W (110), bare, reaction MoCl5 → MoCl4* + Cl* at a full inhibitor layer of phenylphosphonic acid (bound by PhPO3H2 → PC6H6O3* + ½ H2; 2.0 per nm²), less one molecule per cell,, 1.48 nm² periodic slab, gas held at 10 Pa / transition-state theory on optB88-vdW//r2SCAN+rVV10 (remark: not checked against measurements; from a constrained structure, not a true saddle; other bonds change too; with estimated vibrations) / common logarithm of the rate coefficient for the reverse process (per second) at 400 °C: 9.4
Mo (110), bare, reaction MoCl5 → MoCl4* + Cl* at a full inhibitor layer of butyltrihydroxysilane (bound by Si(nBu)(OH)3 → SiC4H11O3* + ½ H2; 5.2 per nm²), less one molecule per cell,, 1.54 nm² periodic slab, gas held at 10 Pa / transition-state theory on r2SCAN+rVV10 (remark: not checked against measurements; each molecule is taken to wait as the bound ion; from a constrained structure, not a true saddle; the reference layer relaxed to a lower form; the top is only an upper limit; the top may be a constrained point on the way into the layer; with estimated vibrations) / common logarithm of the rate coefficient for the reverse process (per second) at 400 °C: 4.3
Cu (111), bare, reaction Mo(PhEt)2 → C16H19Mo* + H* (by C-H scission; Mo(PhEt)2 = bis(ethylbenzene)molybdenum), 1.48 nm² periodic slab, gas held at 10 Pa / transition-state theory on optB88-vdW//r2SCAN+rVV10 (remark: r2SCAN+rVV10 missed its lab check on sticking probabilities; the path was followed in a higher electronic state; the saddle may be that of another motion; with estimated vibrations) / common logarithm of the rate coefficient for the reverse process (per second) at 250 °C: 2.1
OH-covered m-HfO2(-111) (terminal hydroxyls: 2.3 nm⁻², bridging hydroxyls: 2.3 nm⁻²), reaction [C4H9S]* + MoO2Cl2 → Cl* + [C4H9S]MoO2Cl* at a full inhibitor layer of butanethiol (bound by BuSH + OH* → C4H9S* + H2O; 3.8 per nm²), less one molecule per cell,, 1.31 nm² periodic slab, gas held at 10 Pa / transition-state theory on rev-vdW-DF2//r2SCAN+rVV10 (remark: not checked against measurements; from a constrained structure, not a true saddle; in the adsorbed product the ligand only bridges to the surface; with estimated vibrations) / common logarithm of the rate coefficient for the reverse process (per second) at 400 °C: 7.3
bare TiN(100), reaction Si2Cl6 → Si(SiCl3)Cl2* + Cl* at a full inhibitor layer of butanethiol (bound by BuSH → C4H9S* + ½ H2; 5.6 per nm²), less one molecule per cell,, 1.78 nm² cell, gas at 10 Pa / transition-state theory on rev-vdW-DF2//r2SCAN+rVV10 (remark: not checked against measurements; a product has no bond to the surface, and might desorb; from a constrained structure, not a true saddle; includes a rearrangement of the surface; other bonds change too; the inhibitors move aside, over an unknown barrier; the reference layer relaxed to a lower form; the top may be a constrained point on the way into the layer; with estimated vibrations) / common logarithm of the rate coefficient for the reverse process (per second) at 400 °C: 5.2
Rh (111), bare, reaction Ru(tmm)(CO)3 → C7H5O3Ru* + H* (by C-H scission; Ru(tmm)(CO)3 = tricarbonyl(trimethylenemethane)ruthenium), 0.99 nm² periodic slab, gas held at 10 Pa / transition-state theory on optB88-vdW//r2SCAN+rVV10 (remark: r2SCAN+rVV10 missed its lab check on sticking probabilities; its electronic state is in doubt; other bonds change too; r2SCAN+rVV10's magnetism here may be an artefact) / common logarithm of the rate coefficient for the reverse process (per second) at 250 °C: 6.4 / base-10 logarithm of the reactive sticking coefficient, 250 °C: 0.0
amorphous Si3N4 with 4.3 NH2 and 4.3 NH per nm², carrying the product of N-H* + MoCp2H2 → N-MoH2(C5H5)* + CpH, reaction MoH2(C5H5)* + H2 → MoH3(C5H5)* + H* (with that H on an atom that held the fragment), 1.16 nm² periodic slab, gas held at 10 Pa / transition-state theory on HSE06-D3(BJ)//r2SCAN+rVV10 (remark: not checked against measurements; its edge-sharing tetrahedra may be unusually reactive; one patch of a glass that a learned potential made; the slab has a lower form) / common logarithm of the rate coefficient for the reverse process (per second) at 250 °C: 7.6
bare C54-phase TiSi2(001), reaction MoCl5 → MoCl4* + Cl* at a full inhibitor layer of ethanol (bound by EtOH → C2H5O* + H*; 5.1 per nm²), 1.57 nm² periodic slab, gas held at 10 Pa / transition-state theory on r2SCAN+rVV10 (remark: not checked against measurements; from a constrained structure, not a true saddle; the inhibitors move aside, over an unknown barrier; the slab has a lower form; the top may be a constrained point on the way into the layer; with estimated vibrations) / common logarithm of the rate coefficient for the reverse process (per second) at 400 °C: 3.2
dimerized Si(100)-(2×1) surface saturated with one Cl atom per dimer atom, reaction MoOCl4 → MoOCl4 (which only trades Cl with the surface, and is left with no bond to it), 1.18 nm² periodic slab, gas held at 10 Pa / transition-state theory on r2SCAN+rVV10 (remark: this method missed its lab check on sticking probabilities; a product has no bond to the surface, and might desorb; the saddle covers only part of the step) / common logarithm of the rate coefficient for the reverse process (per second) at 250 °C: 3.3
wurtzite CoO(0001) with 5.7 bridging OH per nm² (a model of cobalt's native oxide), reaction [C2H3O2]* + MoCl5 → Cl* + [C2H3O2]MoCl4* at a full inhibitor layer of acetic acid (bound by AcOH + OH* → C2H3O2* + H2O; 5.7 per nm²), 1.40 nm² cell, gas at 10 Pa / transition-state theory on r2SCAN+rVV10 (remark: not checked against measurements; from a constrained structure, not a true saddle; its electronic state is in doubt; other bonds change too; the top may be a constrained point on the way into the layer; with estimated vibrations) / common logarithm of the rate coefficient for the reverse process (per second) at 400 °C: 3.9
hydroxylated rutile-type SnO2(110) with 4.7 μ1-OH and 4.7 μ2-OH per nm², reaction O-H* + RuO4 → O-RuO3(OH)*, 1.29 nm² periodic slab, gas held at 10 Pa / transition-state theory on r2SCAN+rVV10 (remark: this method missed its lab check on sticking probabilities; includes a surface proton's move; sensitive to the slab's thickness; the product is barely a minimum) / common logarithm of the rate coefficient for the reverse process (per second) at 250 °C: 12.8
OH-terminated amorphous Al2O3 (7.2 OH nm⁻²), reaction O-H* + ZnEt2 → O-ZnEt* + C2H6 (ZnEt2 = diethylzinc) at a full inhibitor layer of aniline (bound by aniline + OH* → C6H6N* + H2O; 4.5 per nm²), less one molecule per cell,, 1.11 nm² periodic slab, gas held at 10 Pa / transition-state theory on optB88-vdW//r2SCAN+rVV10 (remark: not checked against measurements; one patch of a glass that a learned potential made; the slab has a lower form; with estimated vibrations) / common logarithm of the rate coefficient for the reverse process (per second) at 250 °C: -4.2 / base-10 logarithm of the reactive sticking coefficient, 250 °C: -9.0